Calculated properties

Crystal & Space group & Case & Theory & Remark & Result \\
\hline
hexagonal MoS2 & P63/mmc, hexagonal & calcium diffusing interstitially, bulk 2H, +2 charge state & r²SCAN & r2SCAN's barrier changed by -0.28 eV from the smaller supercell to the larger, so it may not be converged in the cell's size & Em in the (0 0 1) plane 1.51 eV \\
monoclinic TiGeTe6 & C2/m, monoclinic & neutral germanium vacancy, germanium-rich environment & r²SCAN+rVV10 & - & formation enthalpy 1.43 eV \\
cubic Sc3GaC & Pm-3m, cubic & neutral carbon vacancy, carbon-rich environment & r²SCAN & - & formation enthalpy 2.26 eV \\
AgGaGeS4 & I-4 & Ge on Ga's site & DD-RSH-CAM & further charges may be stable & E(+1/-1) - E_VBM 2.74 eV; E_CBM - E(+1/-1) 0.99 eV \\
Cd2ZnTe2Se & Cmc21 & (110) surface, ending in ZnSe over CdTe, from the bulk band edges & HSE & - & IP 5.80 eV \\
(110)-oriented orthorhombic BaNiPdO4 surface & Imma, orthorhombic & outermost layer half a plane of Ba, subsurface 2 O, from the bulk band edges & r²SCAN+U & - & electron affinity χ 2.49 eV \\
(100)-oriented orthorhombic Bi2Ga2Al2O9 surface & Pbam, orthorhombic & outermost layer Bi, subsurface Ga, from the bulk band edges & r²SCAN & - & electron affinity χ 1.79 eV \\
monoclinic Ga2O3 & - & beryllium–nitrogen defect pair (Be_Ga–N_O) & r²SCAN & - & pair binding energy (Be_Ga (q = -1) + N_O (q = 0) -> (Be_Ga-N_O) (q = -1), isolated defects minus complex) -0.12 eV; pair binding energy (Be_Ga (q = -1) + N_O (q = -1) -> (Be_Ga-N_O) (q = -2), isolated defects minus complex) -0.94 eV \\